DFT results

NH2/NH-terminated β-Si3N4(0001) (6.0 NH2 nm⁻², 6.0 NH nm⁻²), band of the bend of NH bonded to Mo and N (mixed with the rock of NH2 bonded to N; the higher in wavenumber of 2 such; one mode per cell) at the reacting site after the step N-MoF5* + N2H4 → N-MoF4(NHNH2)* + HF (earlier: MoF6 binds at N-H and loses F as HF; one surface proton had also moved), 1.5 nm² cell / PBEsol (remark: not checked against measurements; the product may have lower forms) / IR band intensity per simulation cell (electric field along the surface normal): 0.6 km/mol
Si(001)-(2×1) surface covered with adsorbed hydrogen, band of the twist of SiH2 bonded to two Si (one mode per cell) at the reacting site before the step H* + H* → H2(g) (with one atom from each of two neighbouring top atoms that aren't dimerised (SiH-H and GeH-H); each site atom also has an outer H), 2.4 nm² cell / PBEsol (remark: not checked against measurements; rough, from few k-points) / infrared intensity per cell, sum of the two in-plane polarizations: 13 km/mol
clean Mo(110), band of the scissor of CH2 bonded to C and S (one mode per cell) at the reacting site after the step EtSH → SEt* + H* (EtSH dissociates at a bond to H), 1.1 nm² cell / r²SCAN+rVV10 (remark: not checked against measurements; the product may have lower forms) / IR band intensity per simulation cell (electric field along the surface normal): 0.6 km/mol
fluorinated wurtzite ZnO(10-10), with 11.9 F per nm², band of the symmetric Zn-F stretch of F bonded to two Zn (mixed with the skeletal bend at Zn bonded to two F and two O; 4 modes per cell), 1.3 nm² cell / PBEsol (remark: not checked against measurements; rough, from few k-points) / infrared intensity per cell, sum of the two in-plane polarizations: 96 km/mol
α-cristobalite SiO2(101) with 4.9 single silanols per nm², band of the antisymmetric Si-O stretch of O bonded to two Si (one mode per cell) at the reacting site after the step O-H* + SiMe2(NMe2)2 → O-SiMe2(NMe2)* + HNMe2, 1.6 nm² cell / rev-vdW-DF2 (remark: not checked against measurements; the product may have lower forms) / IR band intensity per simulation cell (electric field along the surface normal): 300 km/mol
hydroxylated (0001) surface of α-Al2O3 at a bridging OH coverage of 15.3 nm⁻², band of the symmetric Al-O stretch of O bonded to two Al and Hf (mixed with the Hf-O stretch of O bonded to two Al and Hf; skeletal bend at Al bonded to six O; one mode per cell) at the reacting site after the step O-H* + Hf(OMe)4 → O-Hf(OMe)3* + MeOH, 1.4 nm² cell / PBEsol (remark: not checked against measurements; the product may have lower forms; less sure, as it couples to atoms that were held; rough, from few k-points) / infrared intensity per cell, sum of the two in-plane polarizations: 400 km/mol
bare AlN(10-10), band of the umbrella of CH3 bonded to Al and Si (mixed with the umbrella of CH3 bonded to Si; one mode per cell) at the reacting site after the step SiMe3(NMe2) → SiMe3* + NMe2*, 0.9 nm² cell / PBEsol (remark: not checked against measurements; the product may have lower forms) / IR band intensity per simulation cell (electric field along the surface normal): 1.3 km/mol
HfO2 (amorphous, F coverage 6.7 nm⁻²), band of the Hf-F stretch of F bonded to Hf (mixed with the antisymmetric Hf-O stretch of O bonded to three Hf; one mode per cell), 1.2 nm² cell / PBEsol (remark: not checked against measurements; one small patch, and a learned potential made the glass; rough, from few k-points) / infrared intensity per cell, sum of the two in-plane polarizations: 63 km/mol
Si0.5Ge0.5(100), with OH on each dimer's Si and H on its Ge, on alternate sides of the row, band of the Si-O stretch of OH bonded to Si (mixed with the motion of the slab's own bonds; bend of OH bonded to Si; the higher in wavenumber of 2 such; one mode per cell), 1.2 nm² cell / rev-vdW-DF2 (remark: not checked against measurements; one random arrangement of the alloy) / IR band intensity per simulation cell (electric field along the surface normal): 0.1 km/mol
clean GaN(10-10), band of the Ga-O stretch of OH bonded to Ga (one mode per cell) at the reacting site after the step H2O(g) → OH* + H* (at two bonded surface atoms (bare Ga and bare N)), 1.3 nm² cell / PBEsol (remark: not checked against measurements; the product may have lower forms) / IR band intensity per simulation cell (electric field along the surface normal): 27 km/mol
4H-SiC(0001) surface with each topmost Si atom terminated by one H, band of the bend of SiH bonded to three C (10 modes per cell) at the reacting site before the step Si-H* + MoO2Cl2 → Si-MoO2Cl* + HCl, 1.0 nm² cell / PBEsol (remark: not checked against measurements) / IR band intensity per simulation cell (electric field along the surface normal): 0.0 km/mol
bare Ru(0001), band of the rock of CH3 bonded to N (mixed with the antisymmetric N-C stretch of CH3 bonded to N; the 2nd highest in wavenumber of 4 such; 13 modes per cell) at the reacting site after the step Hf(NMe2)4 → Hf(NMe2)3* + NMe2*, 1.0 nm² cell / PBEsol (remark: not checked against measurements; the product may have lower forms) / IR band intensity per simulation cell (electric field along the surface normal): 4.0 km/mol